DFT results

At the r²SCAN level, lanthanum lutetium oxide (space group #161) shows a net magnetic moment μ of 0.00 μ_B/atom.